First-principles data

Calculations on Be5CoNi4 (R-3m) (slab: large) with RPBE (remark: +0.18 eV on another face) yield a difference in energy of adsorption (H minus N) at the GGA-RPBE level of 0.54 eV.